formula; space group; case; theory; result
rhombohedral cadmium aluminate; No. 160; -; MACE-MPA-0 (machine-learned potential); "elastic stiffness coefficient c44 21.09 GPa; Poisson's ratio (Voigt–Reuss–Hill average) 0.359; longitudinal acoustic velocity (polycrystalline average) 6.402 km/s; shear sound speed (polycrystalline) 3.001 km/s; Debye temperature from elastic constants 448.7 K"
cubic iron; No. 229; -1.6% (001) biaxial strain; MACE-MPA-0 (machine-learned potential); "strain-induced change in total energy 5.259 meV atom⁻¹; mean in-plane normal stress in the tension-positive convention -4.370 GPa"